First-principles data

formula; symmetry; method; remark; intraband plasma energy for polarisation parallel to the basal plane [eV]
VZrN; P3m1, no. 156; DFT (PBEsol); doubtful; 2.296